Within r2SCAN with HSE06 band edges, a copper vacancy (V(Cu)) in copper gold selenide (CuAuSe4) (space group P21/m, monoclinic) (in the growth that favours it most) is found to have a formation energy with Fermi level in mid gap of 0.48 eV.
The (0 1 0) facet of mercury zinc telluride (HgZn3Te4) (space group Pmn21, orthorhombic) (HgZnTe-terminated, with Te beneath) was studied in r2SCAN+rVV10, where its outer atoms move out from slab middle (Zn) equals -0.67 Å, its outer atoms move out from slab middle (Hg) equals -0.61 Å and its outer atoms move out from slab middle (Te) equals 0.20 Å.
Within DFT-r2SCAN, the (0 0 1) facet of copper cadmium indium sulfide (CuCd2InS4) (space group I-42m, tetragonal) (terminated by a half-occupied layer of Cd, with 2 S beneath) is found to have a surface energy of 0.7 J/m².
The oxygen self-interstitial (O(i)) in geikielite (MgTiO3) (space group R-3, rhombohedral) was studied in DFT-HSE06, where its transition level above valence band (+3/+2) equals 0.78 eV, its transition level below conduction band (+3/+2) equals 4.53 eV, its transition level above valence band (+2/+1) equals 1.06 eV, its transition level below conduction band (+2/+1) equals 4.25 eV, its transition level above valence band (+1/0) equals 1.26 eV and its transition level below conduction band (+1/0) equals 4.05 eV.
Within r2SCAN with HSE06 band edges, a magnesium vacancy (V(Mg)) in lanthanum magnesium platinum oxide (La2MgPtO6) (space group P21/c, monoclinic) (in the growth that favours it most) (remark: further charges may be stable) is found to have a formation energy with Fermi level in mid gap of -0.19 eV.
Within r2SCAN+U, the (1 0 0) facet of cobalt niobium oxide (CoNbO4) (space group C2/m, monoclinic) (O-terminated, with Nb beneath) is found to have a surface energy of 1.5 J/m².
the Cs2RbCo(CN)6 (1 0 -1) surface (space group P21/c, monoclinic) (terminated by N (out of CN2), with CN (out of CN2) and N beneath, from the bulk band edges) was studied in DFT-HSE06, where its ionization potential equals 8.7 eV.
Within DFT-r2SCAN, the (0 0 1) facet of yttrium cobalt silicide (YCoSi2) (space group Cmcm, orthorhombic) (YCoSi2-terminated, with YCoSi2 beneath) is found to have a tensile surface stress averaged over directions of 2.3 N/m.
A germanium dopant on a phosphorus site (Ge(P)) in RhSbP (space group P21/c, monoclinic) (in the growth that favours it most) was studied in r2SCAN with HSE06 band edges, where its formation energy with Fermi level in mid gap equals 0.37 eV.
Te vacancy in Cd4TeSe3 (space group Pmm2) was studied in DFT-HSE06 (remark: further charges may be stable), where its transition level above valence band (+2/0) equals 1.00 eV and its transition level below conduction band (+2/0) equals 0.28 eV.
vanadium telluride (VTe) (space group P4/nmm, tetragonal) was studied in r2SCAN+rVV10, where its energy of formation equals -0.3 eV per atom.
The (0 0 1) facet of Sc3Mg2 intermetallic (space group P4/mmm, tetragonal) (Mg-terminated, with Sc and Sc beneath) was studied in DFT-r2SCAN, where its work function equals 3.5 eV.